Calculated properties

1. co-substituted orthorhombic HfO₂ (space group Pbcn, No. 60) with 12.5% Nb occupancy of the cation sites and 6.25% N occupancy of the anion sites, fully relaxed, single Hf₂₈Nb₄O₆₀N₄ SQS: LDA (remark: not checked against measurements) energy relative to the polar Pca21 phase 119.1 meV per formula unit
2. tetragonal (P42/nmc) HfO2 with Ti on 12.5% of the cation sites, stress-free, one quasi-random Hf28Ti4O64 cell: r²SCAN (remark: the same calculation in r2SCAN+rVV10 missed its lab check; the tetragonal cell is distorted, and is tetragonal only on average) energy relative to the polar Pca21 phase 33.6 meV per formula unit
3. antipolar orthorhombic (Pbca) HfO2 with Ca on 3.12% of the cation sites and compensating vacancies on 1.56% of the O sites, stress-free, one quasi-random Hf31CaO63 cell: GGA-PBEsol (remark: not checked against measurements) energy relative to the polar Pca21 phase -14.8 meV per formula unit
4. (La,Sc):HfO₂, tetragonal P42/nmc, 3.12% La plus 3.12% Sc cation-site substitution with compensating vacancies on 1.56% of O sites, fully relaxed, single Hf₃₀LaScO₆₃ SQS: HSE06 on r2SCAN+rVV10 geometries (remark: the same calculation in r2SCAN+rVV10 missed its lab check; the tetragonal cell is distorted, and is tetragonal only on average) energy relative to the polar Pca21 phase 28.1 meV per formula unit
5. Y,Mo co-doped antipolar orthorhombic Pbca ZrO₂ with 12.5% Y and 6.25% Mo on the cation sites, fully relaxed, single Zr₂₆Y₄Mo₂O₆₄ SQS: HSE06 on r2SCAN+rVV10 geometries (remark: not checked against measurements) energy relative to the polar Pca21 phase 6.3 meV per formula unit
6. P21/c HfO₂ with 6.25% of the cations replaced by Y and 6.25% by Ta, fully relaxed, single Hf₂₈Y₂Ta₂O₆₄ SQS: HSE06 on r2SCAN+rVV10 geometries (remark: not checked against measurements) energy relative to the polar Pca21 phase -62.1 meV per formula unit
7. antipolar Pbca phase of ZrO₂ with Lu substituted on 6.25% of the cation sites and 1.56% of the O sites vacant for charge compensation, fully relaxed, single Zr₃₀Lu₂O₆₃ SQS: HSE06 on r2SCAN+rVV10 geometries (remark: not checked against measurements) energy relative to the polar Pca21 phase -3.6 meV per formula unit
8. antipolar Pbca phase of Hf₀.₅Zr₀.₅O₂ with Y substituted on 12.5% of the cation sites and 3.12% of the O sites vacant for charge compensation, fully relaxed, single Hf₁₄Zr₁₄Y₄O₆₂ SQS: r2SCAN+rVV10 (remark: not checked against measurements) energy relative to the polar Pca21 phase -2.3 meV per formula unit
9. antipolar Pbca phase of HfO₂ with 18.8% Ti substitution on the cation sublattice, fully relaxed, single Hf₂₆Ti₆O₆₄ SQS: r²SCAN (remark: not checked against measurements) energy relative to the polar Pca21 phase -3.9 meV per formula unit
10. monoclinic (P21/c) ZrO2 with La on 6.25% of the cation sites and compensating vacancies on 1.56% of the O sites, with the dopants filling adjacent cation planes in turn, normal to the polar phase's b axis, stress-free, Zr30La2O63 cell: GGA-PBEsol (remark: not checked against measurements) energy relative to the polar Pca21 phase -30.1 meV per formula unit
11. monoclinic Hf₀.₅Zr₀.₅O₂ of space group P21/c doped with Al (12.5% of cation sites) and Si (6.25% of cation sites), compensated by vacancies on 3.12% of O sites, fully relaxed, single Hf₁₃Zr₁₃Al₄Si₂O₆₂ SQS: GGA-PBEsol (remark: not checked against measurements; the polar phase is strongly distorted) energy relative to the polar Pca21 phase -84.9 meV per formula unit
12. non-polar orthorhombic Hf₀.₅Zr₀.₅O₂ (space group Pbcn) co-doped with 3.12 cat.% Al and 3.12 cat.% Ta, fully relaxed, single Hf₁₅Zr₁₅AlTaO₆₄ SQS: GGA-PBEsol (remark: not checked against measurements) energy relative to the polar Pca21 phase 60.9 meV per formula unit